rhombohedral perovskite BiAlO3 by at 0 K, r2SCAN -> largest clamped electro-optic coefficient 21.15 pm/V, clamped n³r/ε in the optimal direction (ε parallel to the applied field) 6.42 pm/V, maximum n³r (clamped) 265.5 pm/V
plumboselite (Pb3O2(SeO3)) (space group Cmc21) by at 0 K, r2SCAN+rVV10 -> largest clamped electro-optic coefficient 3.03 pm/V, maximum n³r (clamped) 32.8 pm/V, clamped n³r/ε in the optimal direction (ε parallel to the applied field) 1.53 pm/V
orthorhombic LiAl2VN4 (space group Pmn21) by at 0 K, r2SCAN -> largest clamped electro-optic coefficient 2.34 pm/V, maximum clamped electro-optic figure of merit n³r 27.3 pm/V, max. n³r^S/ε (ε parallel to the field) 2.58 pm/V
monoclinic Cs2(NO3)F (space group Cm) by at 0 K, r2SCAN -> largest clamped electro-optic coefficient 2.29 pm/V, maximum clamped electro-optic figure of merit n³r 8.0 pm/V, max. n³r^S/ε (ε parallel to the field) 1.25 pm/V
rhombohedral CsIO3 (space group R3m) by at 0 K, r2SCAN -> largest clamped electro-optic coefficient 4.66 pm/V, maximum clamped electro-optic figure of merit n³r 25.9 pm/V, max. n³r^S/ε (ε parallel to the field) 4.19 pm/V
orthorhombic ordered Cs0.5Rb0.5PbF3 (space group Pmc21) by at 0 K, r2SCAN -> largest clamped electro-optic coefficient 11.11 pm/V, maximum clamped electro-optic figure of merit n³r 49.7 pm/V, max. n³r^S/ε (ε parallel to the field) 3.55 pm/V
monoclinic Ca5(BO3)3F (space group Cm) by at 0 K, r2SCAN -> largest clamped electro-optic coefficient 1.78 pm/V, max. n³r^S/ε (ε parallel to the field) 0.97 pm/V, maximum clamped electro-optic figure of merit n³r 8.6 pm/V
cubic Na3SbSe4 (space group I-43m) by at 0 K, r2SCAN+rVV10 -> largest clamped electro-optic coefficient 6.10 pm/V, maximum n³r (clamped) 77.8 pm/V, clamped n³r/ε in the optimal direction (ε parallel to the applied field) 5.99 pm/V
RbMgBO3 (space group P213) by at 0 K, r2SCAN+rVV10 -> largest clamped electro-optic coefficient 0.19 pm/V, maximum clamped electro-optic figure of merit n³r 0.7 pm/V, max. n³r^S/ε (ε parallel to the field) 0.13 pm/V
monoclinic CsSb4F13 (space group C2) by at 0 K, r2SCAN -> largest clamped electro-optic coefficient 6.83 pm/V, maximum clamped electro-optic figure of merit n³r 27.1 pm/V, max. n³r^S/ε (ε parallel to the field) 2.25 pm/V
monoclinic CsTaMoO6 (space group Cc) by at 0 K, r2SCAN -> largest clamped electro-optic coefficient 32.86 pm/V, maximum clamped electro-optic figure of merit n³r 331.2 pm/V, max. n³r^S/ε (ε parallel to the field) 7.59 pm/V
triclinic ordered Rb0.5Na0.5GeI3 (space group P1) by at 0 K, r2SCAN -> largest clamped electro-optic coefficient 37.05 pm/V, clamped n³r/ε in the optimal direction (ε parallel to the applied field) 34.00 pm/V, maximum n³r (clamped) 396.5 pm/V